With r2SCAN, we obtain for Ir$_3$Rh$_3$Nb$_2$ (space group No. 47) a niobium 4d occupation number per atom of 4.1, a band center ε_4d − E$_F$ of occupied Nb states of -3.55 eV, a rhodium 4d occupation number per atom of 8.2, a band center ε_4d − E$_F$ of occupied Rh states of -3.20 eV, an iridium 5d occupation number per atom of 7.8 and a band center ε_5d − E$_F$ of occupied Ir states of -3.48 eV.

With r2SCAN, we obtain for ThCe$_5$N$_6$ (space group No. 12) a nearest-neighbour Th–N distance of 2.53 angstrom and a nearest-neighbour Ce–N distance of 2.55 angstrom.

Calculations on Ag$_2$BaF$_8$ (space group No. 97) with r2SCAN yield a silver 4d occupation number per atom of 8.9, an occupied Ag 4d band centre relative to the VBM of -2.88 eV, a barium 5p occupation number per atom of 5.9, an occupied Ba 5p band centre relative to the VBM of -8.88 eV, a fluorine 2p occupation number per atom of 5.6 and an occupied F 2p band centre relative to the VBM of -1.92 eV.

With r2SCAN, we obtain for La3Ni2Zn2Si4 (space group Immm) an average Bader volume per La atom of 22.0 Å³, an average Bader volume per Ni atom of 14.5 Å³, an average Bader volume per Zn atom of 18.8 Å³ and an average Bader volume per Si atom of 20.3 Å³.